{"formula": "tetragonal AgSn (101)", "sg": "#87", "case": "film thickness 8.9 Å", "xc": "LDA", "remark": "doubtful: it includes the strain energy of another functional's geometry", "γ_surf [J m-2]": 0.73}
{"formula": "hexagonal Co₃GaSc₂ (101̄0)", "sg": "#194", "case": "film thickness 12.9 Å", "xc": "PET-OMat-S (machine-learned potential)", "γ_surf [J m-2]": 1.76}
{"formula": "tetragonal ordered Mg₀.₈Zn₀.₂In (101)", "sg": "#123", "case": "film thickness 9.4 Å", "xc": "LDA", "remark": "doubtful: it includes the strain energy of another functional's geometry", "γ_surf [J m-2]": 0.76}
{"formula": "tetragonal FOV (001)", "sg": "#92", "case": "film thickness 12.1 Å", "xc": "HISS", "remark": "doubtful: it includes the strain energy of another functional's geometry", "γ_surf [J m-2]": 1.61}
{"formula": "HfZrCN", "sg": "P3m1", "case": "(11-20) surface, 8.0 Å film", "xc": "PET-OMat-S (machine-learned potential)", "γ_surf [J m-2]": 2.39}
{"formula": "Pb4SSe3", "sg": "P21/m", "case": "(001) surface, 12.1 Å film", "xc": "r2SCAN+rVV10", "γ_surf [J m-2]": 0.33}
{"formula": "tetragonal PtRhTiZn (100)", "sg": "#119", "case": "film thickness 6.0 Å", "xc": "PBEsol", "γ_surf [J m-2]": 2.43}
{"formula": "tetragonal Ru₅Ta₄Zn (110)", "sg": "#123", "case": "film thickness 8.9 Å", "xc": "vdW-DF3-opt1", "remark": "doubtful: it includes the strain energy of another functional's geometry", "γ_surf [J m-2]": 2.38}
{"formula": "B8 BaO (112̄0)", "case": "film thickness 11.2 Å", "xc": "r2SCAN", "γ_surf [J m-2]": 0.66}
{"formula": "tetragonal HfPd₂Si₂ (100)", "sg": "#139", "case": "film thickness 3.9 Å", "xc": "PET-MAD-S 1.6 (machine-learned potential)", "γ_surf [J m-2]": 1.76}
{"formula": "tetragonal Fe₇Ir (100)", "sg": "#139", "case": "film thickness 6.0 Å", "xc": "HSE06", "remark": "doubtful: it includes the strain energy of another functional's geometry", "γ_surf [J m-2]": 2.25}
{"formula": "trigonal MgPb₂Se₃ (101̄0)", "sg": "#164", "case": "film thickness 7.2 Å", "xc": "SevenNet-l3i5 (machine-learned potential)", "γ_surf [J m-2]": 0.33}
{"formula": "tetragonal NbPdTiZn (110)", "sg": "#99", "case": "film thickness 4.0 Å", "xc": "r2SCAN", "γ_surf [J m-2]": 1.83}
{"formula": "Cr2NiB2", "sg": "Immm", "case": "(100) surface, 10.6 Å film", "xc": "HSE06", "remark": "doubtful: it includes the strain energy of another functional's geometry", "γ_surf [J m-2]": 4.07}
{"formula": "orthorhombic F₈Ni₂SrZn (100)", "sg": "#65", "case": "film thickness 10.2 Å", "xc": "PBEsol", "γ_surf [J m-2]": 0.57}
{"formula": "orthorhombic Pd₃S (100)", "sg": "#63", "case": "film thickness 14.6 Å", "xc": "r2SCAN", "γ_surf [J m-2]": 1.37}